DFT results

crystal; system; method; remark; relative energy with respect to the ferroelectric Pca2_1 phase [meV per formula unit]
monoclinic (P21/c) Hf0.5Zr0.5O2 with Cr on 6.25% of the cation sites and compensating vacancies on 1.56% of the O sites; stress-free, one quasi-random Hf15Zr15Cr2O63 cell; r2SCAN+rVV10; not checked against measurements; -35.4
ZrO2 with the monoclinic P21/c structure, Al acceptors on 18.8% of the cation sublattice, O-site vacancies (4.69%) providing charge compensation; stress-free, one quasi-random Zr26Al6O61 cell; HSE06 on r2SCAN+rVV10 geometries; "not checked against measurements; the polar phase is strongly distorted"; -87.3
antipolar orthorhombic (Pbca) Hf0.5Zr0.5O2 with Fe on 18.8% of the cation sites and compensating vacancies on 4.69% of the O sites; stress-free, one quasi-random Hf13Zr13Fe6O61 cell; PBEsol; not checked against measurements; -8.7
Sc-substituted Pbca ZrO2 (antipolar orthorhombic), Sc/(all cations) = 6.25%, compensating O vacancy site fraction = 1.56%; stress-free, one quasi-random Zr30Sc2O63 cell; HSE06 on r2SCAN+rVV10 geometries; not checked against measurements; -4.1
Hf0.5Zr0.5O2 with the monoclinic P21/c structure and 6.25% cationic substitution by Sn; stress-free, one quasi-random Hf15Zr15Sn2O64 cell; r2SCAN+rVV10; not checked against measurements; -34.3
antipolar Hf0.5Zr0.5O2 (orthorhombic, Pbca, No. 61) with cation-site occupancies of 12.5% La and 6.25% Si and a compensating O-site vacancy fraction of 3.12%; stress-free, one quasi-random Hf13Zr13La4Si2O62 cell; HSE06 on r2SCAN+rVV10 geometries; not checked against measurements; 6.3
monoclinic (P21/c) ZrO2 with Ba on 3.12% of the cation sites and compensating vacancies on 1.56% of the O sites; stress-free, one quasi-random Zr31BaO63 cell; LDA; not checked against measurements; -24.3
ZrO2 with the monoclinic P21/c structure, Bi acceptors on 6.25% of the cation sublattice, O-site vacancies (1.56%) providing charge compensation; stress-free, one quasi-random Zr30Bi2O63 cell; r2SCAN; not checked against measurements; -30.9
P21/c HfO2 doped with 6.25% Ce on cation sites, the dopants filling adjacent cation planes in turn perpendicular to the b axis of the polar phase; stress-free, Hf30Ce2O64 cell; LDA; not checked against measurements; -33.9
yttrium-doped tetragonal Hf0.5Zr0.5O2 (space group P42/nmc) with Y on 6.25% of its cation sites and compensating vacancies on 1.56% of its O sites; stress-free, one quasi-random Hf15Zr15Y2O63 cell; LDA; the same calculation in r2SCAN+rVV10 missed its lab check; 1.6
tetragonal (P42/nmc) HfO2 with Al on 6.25% of the cation sites and compensating vacancies on 1.56% of the O sites, with the dopants filling adjacent cation planes in turn, normal to the polar phase's b axis; stress-free, Hf30Al2O63 cell; HSE06 on r2SCAN+rVV10 geometries; the same calculation in r2SCAN+rVV10 missed its lab check; 15.4
ZrO2 with the monoclinic P21/c structure, Er acceptors on 6.25% of the cation sublattice, O-site vacancies (1.56%) providing charge compensation; stress-free, one quasi-random Zr30Er2O63 cell; HSE06 on r2SCAN+rVV10 geometries; not checked against measurements; -57.5